crystal	symmetry	case	functional	remark	result
cubic Sc2O3	Ia-3	Zr dopant on a Sc site adjacent to a missing O atom, charge +1, on the Sc site with 6 O at 2.08 to 2.16 Å, atom: Sc with 5 O at 2.06 to 2.14 Å, 2.1 Å from the defect	HSE06 ΔSCF on r2SCAN geometries	such values missed their lab check, which had only other elements	Sc 2p binding energy shift with respect to the corresponding site in the pristine bulk -0.64 eV; Sc 2p core-level shift with respect to the site-averaged pristine bulk value -0.67 eV
4H-SiC	P63mc	B on C's site next to Sc on Si's site, 4H polytype, charge 0, on the C site with 4 Si at 1.88 to 1.90 Å and the Si site with 4 C at 1.88 to 1.89 Å, atom: Sc with 3 C at 2.12 to 2.17 Å and 1 B at 2.22 Å, part of the defect	HSE06 ΔSCF on r2SCAN geometries	such values missed their lab check, which had only other elements	Sc 2p core-level binding energy shift relative to substitutional Sc on the Si site in charge state -1 1.21 eV